DFT results

Formula & Symmetry & Case & Theory & Remark & Surface energy per unit area [J/m²] \\
\hline
GaIn2SeTe2 & I4mm & (100) face, 8.4 Å slab & PBEsol & - & 0.27 \\
full-Heusler GeRu2Ti & - & (110) face, 10.6 Å slab & PET-OMAD-S (machine-learned potential) & - & 2.37 \\
Al5BaPd2 & Immm & (010) face, 18.3 Å slab & PET-MAD-S 1.6 (machine-learned potential) & - & 1.22 \\
Pd4RhSc5 & P4/mmm & (110) face, 9.2 Å slab & PBEsol & - & 1.39 \\
Au2MgMn & Fm-3m & (110) face, 6.8 Å slab & PBEsol & - & 1.13 \\
TiSi3C4 & Cm & (010) surface, 7.8 Å film & LDA & doubtful: it includes the strain energy of another functional's geometry & 2.41 \\
TiSi2C3 & P3m1 & (11-20) surface, 6.3 Å film & PET-MAD-S 1.6+D3(BJ) (machine-learned potential) & - & 2.62 \\
HfKO3 & C2/c & (110) face, 7.7 Å slab & PBEsol & - & 0.30 \\